Calculated properties

crystal  case  theory  bond length d(Cl-Al) [Å]  height along the surface normal, measured from the adsorbate-free slab's topmost heavy atom [Å]
bare monoclinic-phase HfO2 (-111) substrate  Cl atom (bonded to Al) of intact adsorbed AlCl3, surface coverage 0.76 nm⁻²  r2SCAN+rVV10  2.09  3.1